Computed values

1. amorphous SiO2 with 4.1 OH/nm², reaction O-H* + AlMe3 → O-AlMe2* + CH4 (AlMe3 = trimethylaluminium) at a full inhibitor layer of acetic acid (bound by AcOH + OH* → C2H3O2* + H2O; 3.4 per nm²), 1.45 nm² surface unit cell: optB88-vdW//r2SCAN+rVV10 (remark: not checked against measurements; one patch of a glass that a learned potential made; the slab has a lower form) energy of the transition state with respect to the separated reactants -0.22 eV, activation barrier from the adsorbed state 1.03 eV, transition-state destabilization by the inhibitor (positive if raised), inhibited minus uninhibited surface at their respective best sites 0.72 eV, ΔE, separated reactants → adsorbed products -2.70 eV, ΔE_r for non-interacting reactants going to non-interacting products -2.46 eV